{"formula": "Zr2CN", "sg": "P4/mmm", "case": "O substituting for N, 1 in 8", "xc": "GGA-PBE", "lattice constant a [Å]": 3.294, "lattice constant c [Å]": 4.647, "mean distance from the doped site to its 6 nearest neighbours [Å]": 2.396, "change in volume per atom [%]": 0.104}
{"formula": "tetragonal WSi2", "sg": "I4/mmm", "case": "neutral W-on-Si antisite, under -0.5% of biaxial strain in the (001) plane, 27-atom cell, W-rich", "xc": "GGA-PBEsol", "formation energy [eV]": 3.48}
{"formula": "Hf3TaSe7Te", "sg": "P3m1", "case": "neutral Se vacancy (site 7 of 7), 36-atom cell", "xc": "GGA-PBE", "density of states within about 0.4 eV of the Fermi level [states/eV per atom]": 0.404}
{"formula": "orthorhombic W₂MoSi₆", "sg": "Fmmm", "xc": "PET-OMat-S (machine-learned potential)", "volume [Å³/atom]": 13.6}
{"formula": "monoclinic VHfS₄", "sg": "P2/m", "case": "two-dimensional crystal, layer count 1", "xc": "PBE+D3(BJ)", "cleavage energy [J/m2]": 0.50}
{"formula": "AgCu", "sg": "P3m1", "case": "(11-20) surface, 5.5 Å film", "xc": "PET-OMat-S (machine-learned potential)", "surface energy [J/m2]": 1.02}
{"formula": "monoclinic Dy₂TaNbO₈", "sg": "P2", "xc": "HSE", "largest spin moment on one atom [μB]": 4.938}
{"formula": "monoclinic AlInB₄N₃P₃", "sg": "Cm", "xc": "PBE+D4", "remark": "doubtful: it includes the strain energy of another functional's geometry", "energy of mixing from Al2B4N3P3 and In2B4N3P3 in the Cm structure [meV/atom]": 60.50}
{"formula": "hexagonal CoZn", "sg": "P6₃/mmc", "xc": "PET-OMat-S (machine-learned potential)", "volume [Å³/atom]": 12.3}
{"formula": "rhombohedral ordered Ga₀.₅Al₀.₅Sb", "sg": "R3m", "case": "Cd replacing Al, substituted fraction x = 1/7", "xc": "DFT-LDA", "remark": "doubtful: it includes the strain energy of another functional's geometry", "substitution energy [eV]": 0.96}
{"formula": "orthorhombic In₃GaP₂As₂", "sg": "Fmm2", "xc": "GGA-PBE", "shear modulus (Hill average) [GPa]": 30.98, "Young's modulus (Hill average) [GPa]": 78.51, "energy of mixing from In2PAs and Ga2PAs in the P-4m2 structure [meV/atom]": 9.063, "Poisson's ratio (Hill average)": 0.267, "Vickers hardness (empirical estimate) [GPa]": 4.678, "longitudinal speed of sound in a polycrystal [km/s]": 4.453}
{"formula": "trigonal Mo₃Ru₆Co", "sg": "P3m1", "case": "Cr replacing Mo (site 1 of 3), Cr doping level: 16.7%", "xc": "GGA-PBEsol", "remark": "doubtful", "density of states within about 0.4 eV of the Fermi level [states/eV per atom]": 1.031, "net spin moment of the cell [μB]": 2.661}